Calculated properties

Calculations on an O atom (bonded to C, and to 2 La of the surface) of intact adsorbed acetic acid on bare h-La2O3(0001) (surface coverage 0.83 nm⁻²) with PBEsol ΔSCF on r2SCAN+rVV10 geometries (remark: not checked against measurements; at best metastable, as a reacted form is lower; a little less sure, as it converged slowly) yield an O 1s BE shift (reference: O attached to C in AcOH vapor) of -3.23 eV. Calculations on an O atom (in OH; bonded to H, and to 3 Pd of the surface) of the adsorbed product of the step H2O → OH* + H* (H2O dissociates at a bond to H) on bare Pd(111) (coverage 0.95 per nm²) with r2SCAN ΔSCF on r2SCAN+rVV10 geometries (remark: not checked against measurements; the product may have lower forms) yield a XPS chemical shift of O 1s vs. O bonded to 2 H in H2O(g) (adsorbate-free surface work function added) of -4.11 eV, an oxygen 1s chemical shift (initial-state part, relative to oxygen bonded to 2 H in H2O vapour, after adding the work function of the surface without adsorbates) of 1.43 eV and a final-state (FS) term of the O 1s CLS (ref. O bound to 2 H in H2O gas, adsorbate-free surface WF added) of -5.54 eV. With PBEsol ΔSCF on HSE06 geometries, we obtain for an added O atom (bonded to 2 Si at 1.64 to 1.65 Å with an angle of 135°; 1.7 Å into the Si from the interface) at a regular Si-Si bond with added O (charge 0; 1.5 Å into the Si from the interface) in a stack of SiO2 on Si(001) (model 3) (remark: atoms' shifts narrowly missed their lab check; one small model of the interface; includes this model's interface dipole) an O 1s core-level shift with respect to the mean binding energy in the interior of a-SiO2 without the defect of -1.20 eV, an initial-state part of ΔE_B(O 1s) w.r.t. the mean E_B of interior sites in amorphous SiO2 with the defect absent of 0.06 eV and a final-state contribution to the O 1s core-level shift relative to the mean line inside defect-free amorphous SiO2 of -1.26 eV. Calculations on a hydroxyl's O at interstitial H (charge -1; with two electrons trapped on metals) in a-In-Ga-O (cation ratio In:Ga = 1:1) with HSE06 ΔSCF on r2SCAN geometries (remark: a learned potential made the glass; without the cell's charged background, about 0.2 eV higher per unit of positive charge; some sites may ionize in a larger cell; some sites aren't minima in HSE06; most sites include a lasting rearrangement of the glass; most sites are probably less stable than at charge +1) yield an O 1s BE shift vs. the defect-free film's O mean (average of 32 sites) of 1.00 eV, an O 1s BE shift vs. the defect-free film's O mean (lowest of 32 sites) of 0.08 eV, a highest O 1s core-level shift among 32 sites, relative to the mean O 1s binding energy of the defect-free film of 2.24 eV, a mean O 1s core-level binding-energy shift over the 3 sites bonded to 2 Ga (relative to the O mean in the defect-free film) of 1.31 eV, an average O 1s binding energy of the 9 sites bonded to 2 In and 1 Ga minus the average for O in the defect-free film of 1.14 eV and a mean O 1s core-level binding-energy shift over the 7 sites bonded to 3 In (relative to the O mean in the defect-free film) of 1.01 eV. With HSE06 ΔSCF, we obtain for an O atom (bonded to 1 H at 0.97 Å and 3 Zr at 2.16 to 2.37 Å; bonded to the added H; 4.5 Å into the amorphous ZrO2 from the interface) at interstitial H (charge +1; 4.6 Å into the amorphous ZrO2 from the interface) in a stack of amorphous ZrO2 on amorphous SiO2 (remark: atoms' shifts narrowly missed their lab check; one small model of the interface) an O 1s core-level shift with respect to the mean binding energy in the interior of a-ZrO2 without the defect of 1.93 eV. With r2SCAN ΔSCF on r2SCAN+rVV10 geometries, we obtain for an O atom (bonded to H and C; accepting an H bond from O, donating 2 H bonds to O) of intact adsorbed acetylacetone (enol) on hydroxylated anatase TiO2(001), with 4.7 terminal OH per nm² (coverage 0.78 per nm²) (remark: not checked against measurements; the real surface's full reconstruction is left out) an oxygen 1s core-level binding-energy shift relative to O bonded to H and C in gaseous Hacac of 0.35 eV, an initial-state part of the O 1s shift (relative to O bonded to H and C in gaseous Hacac) of 1.63 eV and a final-state (screening) part of the O 1s shift (relative to O bonded to H and C in gaseous Hacac) of -1.28 eV. With HSE06 ΔSCF on r2SCAN+rVV10 geometries, we obtain for an O atom (bonded to C, and to C of the surface; accepting an H bond from O) of intact adsorbed acetylacetone (enol) on unpassivated diamond (100) 2×1 with symmetric dimers (surface coverage 0.99 nm⁻²) (remark: not checked against measurements; at best metastable, as a reacted form is lower) a ΔBE(O 1s) relative to gas-phase acacH (O bonded to C) of 0.79 eV. With r2SCAN ΔSCF on HSE06 geometries, we obtain for an O atom (bonded to 1 N at 1.45 Å, 1 Ga at 1.97 Å and 1 In at 2.13 Å; bonded to the added N; 1.6 Å into the amorphous InGaZnO4 from the interface) at an O vacancy with added N (charge +1; 2.2 Å into the amorphous InGaZnO4 from the interface) in a stack of amorphous SiO2 on amorphous InGaZnO4 (model 2) (remark: atoms' shifts narrowly missed their lab check; one small model of the interface; includes a wider rearrangement of the stack; atoms move off their sites) an O 1s core-level shift with respect to the mean binding energy in the interior of a-InGaZnO4 without the defect of 1.36 eV. Calculations on a Hf dopant on an Al site adjacent to a Ga dopant on an Al site (HfAl–GaAl) in corundum (Al2O3) (charge -1, atom: O with 2 Al at 1.77 to 1.78 Å and 1 Hf at 2.03 Å, 2.0 Å from the defect) with r2SCAN ΔSCF (remark: such values missed their lab check) yield an O 1s BE shift vs. pristine crystal of -1.62 eV, an initial-state component of the oxygen 1s XPS chemical shift, referenced to the defect-free host of -1.29 eV and a final-state contribution to the O 1s core-level shift relative to the perfect crystal of -0.33 eV. With PBEsol ΔSCF on r2SCAN geometries, we obtain for Ge on Y's site next to Ge on Y's site in cubic Y2O3 (Ia-3) (charge 0, on the Y site with 6 O at 2.25 to 2.33 Å and the Y site with 6 O at 2.28 Å, atom: O with 1 Ge at 1.77 Å and 2 Y at 2.38 to 2.47 Å, 1.8 Å from the defect) (remark: such values missed their lab check) an O 1s BE shift vs. pristine crystal of 0.44 eV. Calculations on an O atom (bonded to 2 Si at 1.62 to 1.66 Å with an angle of 137°; 3.0 Å from the defect's centre; 0.8 Å into the amorphous SiO2 from the Si0.75Ge0.25/SiO2 interface at the channel's lower face) at a Si dangling bond (backed by two Ge and one O) with added OH (charge 0; 0.4 Å into the amorphous SiO2 from the Si0.75Ge0.25/SiO2 interface at the channel's lower face) in a stack of Si0.75Ge0.25(001) channel strained to Si with HfO2/SiO2 as gate dielectric with PBEsol ΔSCF on HSE06 geometries (remark: atoms' shifts narrowly missed their lab check; one small model of the interface; the alloy is an ordered stand-in) yield an O 1s chemical shift relative to the same atom in the absence of the defect of 0.23 eV, an O 1s core-level shift in the initial-state approximation, with respect to the same atom in the absence of the defect of 0.30 eV and a core-hole screening contribution to the O 1s shift with respect to the same atom in the absence of the defect of -0.07 eV. With r2SCAN ΔSCF on HSE06 geometries, we obtain for an O atom (bonded to 3 Al at 1.77 to 1.83 Å; 1.9 Å from the defect's centre; 3.2 Å into the amorphous Al2O3 from the interface) at an O vacancy (charge +2; 4.2 Å into the amorphous Al2O3 from the interface) in a stack of amorphous ZrO2 on amorphous Al2O3 (remark: atoms' shifts narrowly missed their lab check; one small model of the interface; includes a wider rearrangement of the stack; includes this model's interface dipole) an O 1s core-level shift with respect to the mean binding energy in the interior of a-ZrO2 without the defect of 1.47 eV. Calculations on an O atom (bonded to C, and to Cu of the surface; accepting an H bond from O) of intact adsorbed 2,2,6,6-tetramethyl-3,5-heptanedione (enol) on pristine Cu(111) (surface coverage 0.67 nm⁻²) with PBEsol ΔSCF on r2SCAN+rVV10 geometries (remark: not checked against measurements) yield a core-level O 1s binding-energy shift (relative to O bonded to C in gaseous Hthd, after adding the adsorbate-free surface's work function) of -0.80 eV. With HSE06 ΔSCF on r2SCAN geometries, we obtain for an O atom (neighbours Ga at 1.80 Å (which has 4 O), Ga at 1.85 Å (4 O), Zn at 2.11 Å (4 O); 2.68 Å from the defect) at an O vacancy holding one H (charge -1; as H on metal; the missing O was bonded to 2 Ga and 1 Zn; nearest metals Ga at 1.4 Å, Ga at 2.1 Å, Zn at 2.6 Å, Ga at 2.9 Å and Ga at 3.1 Å) in In-Ga-Zn oxide (amorphous, 1:2:1 metal atomic ratio) (remark: not checked against measurements; a learned potential made the glass; it may ionize in a larger cell; metals trap two of the electrons, and in HSE06 such forms are almost never as stable as charge +1; without the cell's charged background, about 0.2 eV higher per unit of positive charge) an O 1s core-level binding energy shift relative to the O average in the defect-free film of -0.37 eV. Calculations on a hydroxyl's O at interstitial H (charge +1) in amorphous In-Ga oxide (In:Ga = 3:1) with r2SCAN ΔSCF (remark: a learned potential made the glass; without the cell's charged background, about 0.2 eV higher per unit of positive charge; some sites aren't minima in HSE06; some sites include a lasting rearrangement of the glass) yield an O 1s BE shift vs. the defect-free film's O mean (average of 33 sites) of 1.56 eV, an O 1s BE shift vs. the defect-free film's O mean (lowest of 33 sites) of 0.94 eV, a highest O 1s core-level shift among 33 sites, relative to the mean O 1s binding energy of the defect-free film of 2.82 eV, an average O 1s binding energy of the 9 sites bonded to 2 In and 1 Ga minus the average for O in the defect-free film of 1.72 eV, a mean O 1s core-level binding-energy shift over the 17 sites bonded to 3 In (relative to the O mean in the defect-free film) of 1.47 eV and an average O 1s binding energy of the 3 sites bonded to 1 In and 1 Ga minus the average for O in the defect-free film of 1.64 eV. With r2SCAN ΔSCF, we obtain for a hydroxyl's O at interstitial H (charge -1; with two electrons trapped on metals) in a-Ga-Zn-O (cation ratio Ga:Zn = 2:1) (remark: a learned potential made the glass; without the cell's charged background, about 0.2 eV higher per unit of positive charge; some sites may ionize in a larger cell; some sites aren't minima in HSE06; most sites include a lasting rearrangement of the glass) an O 1s BE shift vs. the defect-free film's O mean (average of 34 sites) of 0.92 eV, an O 1s BE shift vs. the defect-free film's O mean (lowest of 34 sites) of -0.10 eV, a highest O 1s core-level shift among 34 sites, relative to the mean O 1s binding energy of the defect-free film of 1.86 eV, a mean O 1s core-level binding-energy shift over the 9 sites bonded to 2 Ga (relative to the O mean in the defect-free film) of 1.10 eV, an average O 1s binding energy of the 7 sites bonded to 1 Ga and 1 Zn minus the average for O in the defect-free film of 0.77 eV and an average O 1s binding energy of the 10 sites bonded to 1 Ga and 2 Zn minus the average for O in the defect-free film of 1.13 eV. With HSE06 ΔSCF on r2SCAN+rVV10 geometries, we obtain for an O atom (bonded to C, and to Hf of the surface) of intact adsorbed Mo(CO)6 on amorphous HfO2 with a surface fluorine density of 6.7 nm⁻² (surface coverage 0.84 nm⁻²) (remark: not checked against measurements; one small patch, and a learned potential made the glass; the surface is metastable, as it has a lower form) a core-level O 1s binding-energy shift relative to O bonded to C in gaseous hexacarbonylmolybdenum of -0.03 eV. With PBEsol ΔSCF on r2SCAN geometries, we obtain for an O atom (bonded to 1 Si at 1.66 Å, 1 Al at 1.88 Å and 1 Ru at 2.20 Å; bonded to the added Al; 1.6 Å into the amorphous SiO2 from the electrode's outer plane) at Al on Ru's site (in the electrode's outer plane) in a stack of Ru(0001)/a-SiO2/Ru(0001) stack with 1.1 extra O atoms per nm² (remark: atoms' shifts narrowly missed their lab check; one small model of the interface; the shift's zero is unsure by a few tenths of an eV) an O 1s core-level shift relative to the mean binding energy 3 to 5.5 Å from the metal in defect-free amorphous SiO2 of -1.28 eV, an O 1s binding energy shift due to initial-state effects, taking as reference the mean line 3 to 5.5 Å from the metal in the defect-free amorphous SiO2 layer of 0.29 eV and an O 1s final-state shift relative to the mean line of defect-free amorphous SiO2 between 3 and 5.5 Å from the metal of -1.57 eV. Calculations on an O atom (neighbours In at 2.09 Å (which has 5 O), In at 2.17 Å (5 O), In at 2.19 Å (6 O), In at 2.35 Å (6 O)) in a-In-Zn-O (cation ratio In:Zn = 2:1) (undefected host, quenched structure no. 7) with LAK ΔSCF on r2SCAN geometries (remark: not checked against measurements; a learned potential made the glass) yield an O 1s core-level binding energy shift relative to the O average in the defect-free film of 0.44 eV. With PBEsol ΔSCF on HSE06 geometries, we obtain for an added O atom (bonded to 1 H at 0.96 Å and 1 C at 1.40 Å with an angle of 110°; 0.5 Å into the amorphous SiO2 from the interface at the Si face (0001) of 4H-SiC) at a regular C-C bond with added O (charge 0; 0.5 Å into the 4H-SiC from the interface at the Si face (0001) of 4H-SiC) in a stack of SiO2 on the polar faces of 4H-SiC (model 4) (remark: atoms' shifts narrowly missed their lab check; one small model of the interface; a bond of the stack has broken; the named bond stays whole, and another breaks) an O 1s core-level shift with respect to the mean binding energy in the interior of a-SiO2 without the defect of -0.42 eV, an initial-state part of ΔE_B(O 1s) w.r.t. the mean E_B of interior sites in amorphous SiO2 with the defect absent of 0.03 eV and a final-state contribution to the O 1s core-level shift relative to the mean line inside defect-free amorphous SiO2 of -0.45 eV. With HSE06 ΔSCF, we obtain for an O atom (bonded to 3 Si at 1.76 to 1.78 Å; 4.3 Å from the defect's centre; 3.0 Å into the amorphous SiO2 from the interface) at an O vacancy (charge +2; 4.8 Å into the amorphous SiO2 from the interface) in a stack of amorphous SiO2 with an amorphous Al2O3 overlayer (remark: atoms' shifts narrowly missed their lab check; one small model of the interface; atoms move off their sites; includes this model's interface dipole) an O 1s core-level shift with respect to the mean binding energy in the interior of a-Al2O3 without the defect of 3.43 eV. With r2SCAN ΔSCF, we obtain for an O atom (of a hydroxyl; neighbours Zn at 2.04 Å (which has 4 O), In at 2.19 Å (5 O), In at 2.48 Å (6 O); H at 0.981 Å; 0.98 Å from the defect) at interstitial H (charge -1; as a hydroxyl; nearest metals Zn at 2.6 Å, In at 2.7 Å, In at 3.0 Å, In at 3.1 Å and In at 3.1 Å) in In-Ga-Zn oxide (amorphous, 2:1:1 metal atomic ratio) (remark: a learned potential made the glass; metals trap two of the electrons, and in HSE06 such forms are almost never as stable as charge +1; includes a lasting rearrangement of the glass; without the cell's charged background, about 0.2 eV higher per unit of positive charge) an O 1s core-level binding energy shift relative to the O average in the defect-free film of 1.41 eV. Calculations on an O atom (bonded to 4 Hf at 2.17 to 2.22 Å; 3.2 Å from the defect's centre; 2.6 Å into the monoclinic HfO2 from the interface) at an O vacancy (charge +1; spin moment 1 μB; 0.8 Å into the monoclinic HfO2 from the interface) in a stack of monoclinic HfO2(001) on amorphous SiO2 with PBEsol ΔSCF on HSE06 geometries (remark: atoms' shifts narrowly missed their lab check; one small model of the interface; the mean of any spin-split line) yield an O 1s core-level shift (CLS) referenced to the mean binding energy within the m-HfO2 in the absence of the defect of 0.37 eV. Calculations on an O atom (bonded to 2 Hf at 1.96 to 1.98 Å with an angle of 107°; 2.3 Å from the defect's centre; 3.4 Å into the monoclinic HfO2(001) from the electrode's outer plane) at an O vacancy (2.1 Å into the monoclinic HfO2(001) from the electrode's outer plane) in a stack of TaC(001)/m-HfO2(001)/TaC(001) stack with LAK ΔSCF on r2SCAN geometries (remark: atoms' shifts narrowly missed their lab check; one small model of the interface; the stack has a lower, rebuilt form; atoms move off their sites; the shift's zero is unsure by a few tenths of an eV) yield an O 1s core-level shift relative to the mean binding energy 3 to 5.5 Å from the metal in defect-free monoclinic HfO2(001) of -0.81 eV. With HSE06 ΔSCF on r2SCAN geometries, we obtain for an O atom (neighbours Zn at 1.90 Å (which has 4 O), Zn at 1.93 Å (4 O), Zn at 2.02 Å (4 O), Zn at 2.15 Å (5 O); 2.83 Å from the defect) at interstitial H (charge -1; as H on metal; nearest metals Zn at 1.6 Å, Zn at 1.8 Å, Zn at 2.2 Å, Zn at 3.3 Å and Zn at 3.3 Å) in amorphous In-Zn oxide (In:Zn = 1:5) (remark: not checked against measurements; a learned potential made the glass; usually not the lowest form at this charge; includes a lasting rearrangement of the glass; without the cell's charged background, about 0.2 eV higher per unit of positive charge) an O 1s core-level binding energy shift relative to the O average in the defect-free film of -0.49 eV. Calculations on the O atom (of those within 4 Å) whose 1s level changes most at an O vacancy (charge 0) in InGaZnO4 (amorphous, low density, 4.75 g/cm³) with HSE06 ΔSCF on r2SCAN geometries (remark: not checked against measurements; a learned potential made the glass; some sites aren't minima in HSE06; some sites include a lasting rearrangement of the glass) yield an O 1s BE shift vs. the defect-free film's O mean (average of 32 sites) of -0.20 eV, an O 1s BE shift vs. the defect-free film's O mean (lowest of 32 sites) of -1.06 eV, a highest O 1s core-level shift among 32 sites, relative to the mean O 1s binding energy of the defect-free film of 0.67 eV and an O 1s ΔBE spread (1σ over 32 sites) of 0.47 eV. With HSE06 ΔSCF, we obtain for an O atom (bonded to 3 Zn at 1.90 to 2.04 Å and 1 Sn at 2.09 Å; bonded to the added Sn; 6.2 Å into the amorphous InGaZn4O7 from the other interface) at Sn on Zn's site with added H (charge +3; 6.2 Å into the amorphous InGaZn4O7 from the interface) in a stack of amorphous InGaZn4O7 with an amorphous Al2O3 overlayer (remark: atoms' shifts narrowly missed their lab check; one small model of the interface; includes a wider rearrangement of the stack) an O 1s chemical shift relative to the same atom in the absence of the defect of 1.04 eV. Calculations on an O atom (bonded to 2 Al at 1.72 to 1.83 Å and 1 Zn at 1.92 Å; 0.6 Å into the amorphous Al2O3 from the interface) in a stack of amorphous Al2O3 on amorphous In3GaZn2O8 with HSE06 ΔSCF (remark: atoms' shifts narrowly missed their lab check; one small model of the interface) yield an E_B − ⟨E_B⟩ for O 1s (average taken inside the amorphous Al2O3) of -0.50 eV. With LAK ΔSCF on r2SCAN geometries, we obtain for an O atom (neighbours Ga at 1.85 Å (which has 5 O), Ga at 1.97 Å (5 O), Zn at 2.00 Å (5 O)) in amorphous Ga-Zn oxide (Ga:Zn = 1:1) (defect-free, quenched sample 5) (remark: not checked against measurements; a learned potential made the glass) an O 1s core-level binding energy shift relative to the O average in the defect-free film of -0.75 eV. With PBEsol ΔSCF on r2SCAN+rVV10 geometries, we obtain for an O atom (in C4H11O2Si; bonded to C and Si; accepting an H bond from O; one of 2 alike) of the adsorbed product of the step O-Si(OEt)3* → O-SiH(OEt)2* + MeCH=O (earlier: Si(OEt)4 binds at O-H and loses OEt as EtOH) on α-cristobalite SiO2(101) with 4.9 single silanols per nm² (coverage 0.61 per nm²) (remark: not checked against measurements; the product may have lower forms) an O 1s XPS chemical shift with respect to gaseous tetraethyl orthosilicate (O bonded to C and Si) of 0.69 eV. With r2SCAN ΔSCF on HSE06 geometries, we obtain for an O atom (bonded to 1 Ga at 1.96 Å and 3 Zn at 1.98 to 2.15 Å; 2.4 Å from the defect's centre; 4.3 Å into the amorphous InGaZn4O7 from the interface) at an O vacancy (charge 0; 2.0 Å into the amorphous InGaZn4O7 from the interface) in a stack of amorphous HfO2 on amorphous InGaZn4O7 (remark: atoms' shifts narrowly missed their lab check; one small model of the interface; includes a wider rearrangement of the stack; atoms move off their sites) an O 1s chemical shift relative to the same atom in the absence of the defect of 0.18 eV. With PBEsol ΔSCF on HSE06+D3(BJ) geometries, we obtain for an O atom (bonded to 1 H at 0.99 Å and 3 Hf at 2.27 to 2.29 Å; bonded to the added H; 5.0 Å into the amorphous HfO2 from the interface) at interstitial H (charge +1; 5.4 Å into the amorphous HfO2 from the interface) in a stack of amorphous HfO2 on monolayer MoS2 (remark: atoms' shifts narrowly missed their lab check; one small model of the interface) an O 1s chemical shift relative to the same atom in the absence of the defect of 1.96 eV, an O 1s core-level shift in the initial-state approximation, with respect to the same atom in the absence of the defect of 1.32 eV and a core-hole screening contribution to the O 1s shift with respect to the same atom in the absence of the defect of 0.64 eV.